Simulation summary

low-density a-InGaZnO₄ (ρ = 5.24 g/cm³), Ga atom (bonded to 4 O at 1.81 to 1.88 Å), defect-free, quenched sample 8; r2SCAN with semicore states (remark: such values missed their lab check; a learned potential made the glass); ⁷¹Ga QCC (C_Q) 17.7 MHz